Within G0W0@ωB97X-D3(BJ)//ωB97X-D3(BJ), gaseous SiH(OH) (name: hydrido(hydroxo)silicon) (remark: not checked against measurements) is found to have an EB of occupied level 6 (numbered from the HOMO, degenerate levels grouped) of 31.8 eV.
gaseous HN3 (name: hydrazoic acid) was studied in G0W0@ωB97X-D3(BJ)//ωB97X-D3(BJ) (remark: not checked against measurements), where its EB of occupied level 6 (numbered from the HOMO, degenerate levels grouped) equals 20.8 eV, its EB of occupied level 7 (numbered from the HOMO, degenerate levels grouped) equals 30.4 eV and its EB of occupied level 8 (numbered from the HOMO, degenerate levels grouped) equals 35.8 eV.